ordered Hg₀.₈Zn₀.₂S in R3m, (11-20) face, 6.2 Å slab; DFT-PBE; E_vac − E_VBM 5.7 eV
Bi1 S1 Sb1 Te2 in R3m, two-dimensional crystal, 2-layer; PBE+D3(BJ) (remark: doubtful); E_vac − E_VBM 4.5 eV